Calculated properties

With HSE, we obtain for Rb2CeBr6 (space group Fm-3m) a theoretical least direct gap of 2.64 eV.
With HSE, we obtain for KSnF$_3$ (potassium trifluorostannate(II)) (space group Pmmn) a theoretical least direct gap of 4.67 eV.
Calculations on Ba1 Ra1 Si1 (space group Pnma) with HSE yield a theoretical least direct gap of 0.42 eV, a density of 5.33 g/cm³ and an energy above competing phases of 47 meV/atom.
With HSE, we obtain for Na2 S4 Sn1 Sr1 (space group I$\bar{4}$2m) a theoretical least direct gap of 3.64 eV. Experimentally, Na2 S4 Sn1 Sr1 (trigonal, R3c) has a band gap of 3.12 eV.
Calculations on Cl3 H3 Mg1 S1 (space group Pm) with HSE yield a theoretical least direct gap of 5.63 eV and a density of 2.10 g/cm³.
With r²SCAN, we obtain for H1 Mo1 Nb1 O6 (space group P2$_1$) a theoretical least direct gap of 2.38 eV.
With HSE, we obtain for S3 Si1 Tl2 (space group P$\bar{1}$) a theoretical least direct gap of 2.94 eV. When it is measured, the band gap is 2.6 eV.
Calculations on C1 I2 Y2 (space group P$\bar{3}$m1) with HSE yield a theoretical least direct gap of 1.60 eV.
With r²SCAN, we obtain for Y2BP7O22 (space group R3c) a theoretical least direct gap of 6.57 eV.
With HSE, we obtain for RaZrO3 (space group Pm-3m) a theoretical least direct gap of 4.84 eV.
Calculations on RbI$_3$ (rubidium triiodide) (space group C2/m) with rev-vdW-DF2 yield a theoretical least direct gap of 0.99 eV.
Calculations on Bi1 F6 Na1 Tl2 (space group Fm$\bar{3}$m) with HSE yield a theoretical least direct gap of 4.93 eV, a density of 6.70 g/cm³ and an energy above competing phases of 24 meV/atom.
Calculations on F4 Li1 Ni1 (space group Cmmm) with r²SCAN yield a theoretical least direct gap of 0.97 eV.
With HSE, we obtain for Ag1 Ge2 S4 Tm1 (space group Cm) (remark: 4f levels left out) a theoretical least direct gap of 0.99 eV.
Calculations on CsCu3O2 (space group P-3m1) with HSE yield a theoretical least direct gap of 2.93 eV.
With HSE06+D3, we obtain for Cl6 Hf1 Hg2 (space group P$\bar{1}$) a theoretical least direct gap of 3.19 eV, a density of 5.72 g/cm³ and an energy above competing phases of 13 meV/atom.